Simulation summary

orthorhombic LuSe2 in No. 28
functional: PET-OMAD-S (machine-learned potential)
volume: 21.6 Å^3/atom